First-principles data

- NbPtZn (space group Immm): DFT (r2SCAN) plasma frequency 4.27 eV, rms Fermi velocity 5.72 ×10⁵ m/s, resistivity times mean free path 16.5 ×10⁻¹⁶ Ω m², lowest plasma frequency 3.07 eV, highest plasma frequency 5.93 eV, resistivity times mean free path along best axis 9.34 ×10⁻¹⁶ Ω m²